Computed values

Within r2SCAN, tetragonal Tc2Ru2Sr3O12 [P-4, tetragonal] is found to have a total magnetic moment per atom of 0.0 μB per atom. Within r2SCAN, NaGdTi2O6 [Pmn21] is found to have an atomic volume of 11 Å3/atom. monoclinic calcium chloride iodide [C2/m, monoclinic] was studied in HSE06, where its calculated bandgap equals 5.3 eV. Within r2SCAN, monoclinic FeMnSrO4 [Cc, monoclinic] is found to have a total magnetic moment per atom of 0.1 μB per atom.